{"compound": "tetragonal Cu2MgS2", "space_group": "P41212, No. 92", "method": "r²SCAN", "net magnetic moment [μB per atom]": 0.0}
{"compound": "ZnB2O4", "space_group": "I-4", "method": "r²SCAN", "net magnetic moment [μB per atom]": 0.0}
{"compound": "ZrGeSb", "space_group": "Pnma", "method": "PBEsol", "net magnetic moment [μB per atom]": 0.0}
{"compound": "hexagonal CaAcSi", "space_group": "P63/mmc, No. 194", "method": "r²SCAN", "net magnetic moment [μB per atom]": 0.0}
{"compound": "Ni3OsIr2Pt2", "space_group": "P4/nmm", "method": "r²SCAN", "remark": "the magnetic order is undecided", "net magnetic moment [μB per atom]": 0.4}
{"compound": "monoclinic Ge3SiO8", "space_group": "P21/c, No. 14", "method": "r²SCAN", "net magnetic moment [μB per atom]": 0.0}
{"compound": "LiYCu2P2", "space_group": "P-3m1", "method": "r²SCAN", "net magnetic moment [μB per atom]": 0.0}
{"compound": "monoclinic ThS2Cl2", "space_group": "C2/m, No. 12", "method": "HSE06+D3", "net magnetic moment [μB per atom]": 0.0}
{"compound": "orthorhombic Cu2CdI4", "space_group": "I222, No. 23", "method": "optB86b-vdW", "net magnetic moment [μB per atom]": 0.0}
{"compound": "hexagonal Ba2Pt", "space_group": "P63/mmc, No. 194", "method": "PBE", "net magnetic moment [μB per atom]": 0.0}
{"compound": "alpha-lithium gallate", "method": "r2SCAN+rVV10", "net magnetic moment [μB per atom]": 0.0}
{"compound": "rhombohedral AlRhF6", "space_group": "R-3, No. 148", "method": "r²SCAN", "net magnetic moment [μB per atom]": 0.0}
{"compound": "HfTiN2", "space_group": "P63/mmc", "method": "r²SCAN", "net magnetic moment [μB per atom]": 0.0}
{"compound": "tetragonal Gd3O4F", "space_group": "I-4m2, No. 119", "method": "r²SCAN", "remark": "the magnetic order is undecided", "net magnetic moment [μB per atom]": 0.9}
{"compound": "LaAgOS", "space_group": "P4/nmm", "method": "r2SCAN+rVV10", "net magnetic moment [μB per atom]": 0.0}
{"compound": "monoclinic niobium oxide dichloride", "space_group": "C2, No. 5", "method": "r2SCAN+rVV10", "net magnetic moment [μB per atom]": 0.0}